At the HSE06 on r²SCAN geometries level, an O atom (bonded to 1 In, 1 Ga and 1 Zn; 3.47 Å from the defect) at an O vacancy (charge 0; the missing O was bonded to 2 In and 2 Zn; nearest metals In at 2.1 Å, Zn at 2.1 Å, Zn at 2.6 Å, In at 3.2 Å and In at 3.5 Å) in non-crystalline In–Ga–Zn oxide with [In]:[Ga]:[Zn] = 4:2:3 (remark: such values missed their lab check; a learned potential made the glass; it may ionize in a larger cell; includes a lasting rearrangement of the glass) shows a C_Q(¹⁷O) of 5.01 MHz.

At the r²SCAN+rVV10//rev-vdW-DF2 level, the reaction WI4* → WI3* + I* on Si-terminated tetragonal WSi2(112) (remark: the same calculation in rev-vdW-DF2 missed its lab check; the surface itself rearranges) shows an Ea from the adsorbed reactant of 0.06 eV.

According to HSE06 on r²SCAN geometries, Mg on Ga's site at the Ga core of the Lomer edge dislocation in GaAs in F-43m (Burgers vector 1/2⟨110⟩, line along ⟨110⟩, glide plane (001), core structure: 5/7 ring, one defect per 16.0 Å of line) (remark: not checked against measurements; the crystal between the cell's cores is strongly sheared) has a thermodynamically stable defect charge state at the core, EF at 47% of the band gap above the VBM of -1 e and a lowest-formation-energy charge state in the bulk crystal, EF − EV = 47% of Eg of -1 e.

According to r²SCAN ΔSCF on r²SCAN+rVV10 geometries, an O atom (in C9H21HfO3; bonded to C and Hf) of the adsorbed product of the step O-H* + Hf(OiPr)4 → O-Hf(OiPr)3* + iPrOH on hydroxylated monoclinic HfO2(-111), with 2.3 terminal OH and 2.3 bridging OH per nm² (coverage 0.76 per nm²) (remark: not checked against measurements; the product may have lower forms) has a core-level O 1s binding-energy shift (relative to O bonded to C and Hf in gaseous Hf(OiPr)4) of -0.01 eV, an initial-state part of the O 1s shift (relative to O bonded to C and Hf in gaseous Hf(OiPr)4) of 0.96 eV and a final-state (screening) part of the O 1s shift (relative to O bonded to C and Hf in gaseous Hf(OiPr)4) of -0.97 eV.